Q: What does r2SCAN give for a random solid solution of Mg$_{x}$Zn$_{1-x}$O (x = 0.631) (Fm$\bar{3}$m, #225)?
A: The avg. NN spacing (Mg–O) is 2.11 Å and the avg. NN spacing (Zn–O) is 2.13 Å.

Task: estimate the r²SCAN+rVV10 result for a random alloy of Cd0.114Zn0.886Te (F-43m).
Answer: avg. NN spacing (Cd–Te) 2.79 Å and avg. NN spacing (Zn–Te) 2.64 Å

Q: What does r²SCAN+rVV10 give for a random alloy of ZnTe0.489Se0.511 (F-43m)?
A: The avg. NN spacing (Zn–Te) is 2.61 Å and the avg. NN spacing (Zn–Se) is 2.47 Å.

Q: What does r²SCAN+rVV10 give for a random alloy of Mo0.256W0.744S2 (R3m)?
A: The avg. NN spacing (Mo–S) is 2.41 Å and the avg. NN spacing (W–S) is 2.41 Å.

Task: estimate the r2SCAN result for a random solid solution of SrScTbS$_{4}$ (Pnma, #62).
Answer: avg. NN spacing (Sc–S) 2.62 Å and avg. NN spacing (Tb–S) 2.74 Å

Q: What does r2SCAN give for a random solid solution of Nb$_{3}$Te$_{0.5}$Pt$_{0.5}$ (Pm$\bar{3}$n, #223)?
A: The avg. NN spacing (Nb–Te) is 2.93 Å and the avg. NN spacing (Nb–Pt) is 2.91 Å.

Q: What does r2SCAN give for a random solid solution of MnPd$_{1-x}$Ni$_{x}$ (x = 0.25) (P4/mmm, #123)?
A: The avg. NN spacing (Mn–Pd) is 2.69 Å, the avg. NN spacing (Mn–Ni) is 2.64 Å, the mean separation between nearest-neighbor palladium atoms is 2.81 Å, the avg. NN spacing (Pd–Ni) is 2.77 Å and the mean separation between nearest-neighbor nickel atoms is 2.72 Å.

Task: estimate the r2SCAN result for a random solid solution of RhGa$_{1-x}$Mg$_{x}$ (x = 0.767) (Pm$\bar{3}$m, #221).
Answer: avg. NN spacing (Rh–Ga) 2.60 Å and avg. NN spacing (Rh–Mg) 2.67 Å

Q: What does r2SCAN give for a random solid solution of Ni$_{x}$Fe$_{1-x}$Al (x = 0.733) (Pm$\bar{3}$m, #221)?
A: The avg. NN spacing (Ni–Al) is 2.49 Å and the avg. NN spacing (Fe–Al) is 2.48 Å.

Task: estimate the r2SCAN result for a random solid solution of Hf$_{x}$Ti$_{1-x}$N (x = 0.233) (Fm$\bar{3}$m, #225).
Answer: avg. NN spacing (Hf–N) 2.19 Å and avg. NN spacing (Ti–N) 2.15 Å

Task: estimate the r²SCAN+U result for a random solid solution of Y$_{x}$Pr$_{1-x}$VO$_{3}$ (x = 0.5) (Pnma, #62).
Answer: avg. NN spacing (Y–O) 2.45 Å and avg. NN spacing (Pr–O) 2.53 Å

Task: estimate the r2SCAN result for a random solid solution of Al$_{1-x}$Rh$_{x}$ (x = 0.508) (Fm$\bar{3}$m, #225).
Answer: mean separation between nearest-neighbor aluminum atoms 2.82 Å, avg. NN spacing (Al–Rh) 2.64 Å and mean separation between nearest-neighbor rhodium atoms 2.81 Å

Task: estimate the r2SCAN result for a random solid solution of Y$_{3}$ScIr$_{7}$Ge$_{6}$ (Im$\bar{3}$m, #229).
Answer: avg. NN spacing (Y–Ir) 2.95 Å, avg. NN spacing (Y–Ge) 3.00 Å, avg. NN spacing (Sc–Ir) 2.90 Å and avg. NN spacing (Sc–Ge) 2.96 Å

Task: estimate the r2SCAN result for a random solid solution of Co$_{2}$Mn$_{0.75}$Zr$_{0.25}$Sn (Fm$\bar{3}$m, #225).
Answer: avg. NN spacing (Co–Mn) 2.60 Å and avg. NN spacing (Co–Zr) 2.64 Å

Q: What does r2SCAN give for a random solid solution of (In$_{x}$Al$_{1-x}$)$_{2}$O$_{3}$ (x = 0.104) (R$\bar{3}$c, #167)?
A: The avg. NN spacing (In–O) is 2.11 Å and the avg. NN spacing (Al–O) is 1.93 Å.

Task: estimate the r2SCAN result for a random alloy of SrNb0.5Ge0.5O3 (Pm-3m).
Answer: avg. NN spacing (Nb–O) 2.02 Å and avg. NN spacing (Ge–O) 1.95 Å

Task: estimate the r2SCAN result for a random alloy of CuGa0.5Rh0.5O2 (R-3m).
Answer: avg. NN spacing (Ga–O) 1.99 Å and avg. NN spacing (Rh–O) 2.05 Å

Task: estimate the r2SCAN result for a random solid solution of (Ga$_{x}$Dy$_{1-x}$)$_{2}$O$_{3}$ (x = 0.9375) (C2/m, #12).
Answer: avg. NN spacing (Ga–O) 1.94 Å and avg. NN spacing (Dy–O) 2.16 Å

Task: estimate the r2SCAN result for a random solid solution of GaP$_{1-x}$As$_{x}$ (x = 0.109) (F$\bar{4}$3m, #216).
Answer: avg. NN spacing (Ga–P) 2.36 Å and avg. NN spacing (Ga–As) 2.43 Å

Q: What does r2SCAN give for a random alloy of Ag1.5Cu1.5PS4 (Pmn21)?
A: The avg. NN spacing (Ag–S) is 2.53 Å and the avg. NN spacing (Cu–S) is 2.32 Å.

Q: What does r²SCAN+rVV10 give for a random solid solution of Mo(S$_{1-x}$O$_{x}$)$_{2}$ (x = 0.2565) (R3m, #160)?
A: The avg. NN spacing (Mo–S) is 2.40 Å and the avg. NN spacing (Mo–O) is 2.05 Å.

Task: estimate the r2SCAN result for a random solid solution of Hf$_{x}$Zr$_{1-x}$SiO$_{4}$ (x = 0.375) (I4$_{1}$/amd, #141).
Answer: avg. NN spacing (Hf–O) 2.19 Å and avg. NN spacing (Zr–O) 2.20 Å

Task: estimate the r²SCAN+U result for a random solid solution of Ca$_{2}$Ni$_{0.75}$Co$_{0.25}$WO$_{6}$ (P2$_{1}$/c, #14).
Answer: avg. NN spacing (Ni–O) 2.07 Å and avg. NN spacing (Co–O) 2.09 Å

Q: What does r2SCAN give for a random alloy of Zr3Si0.25As0.75 (P42/n)?
A: The avg. NN spacing (Zr–Si) is 2.81 Å and the avg. NN spacing (Zr–As) is 2.83 Å.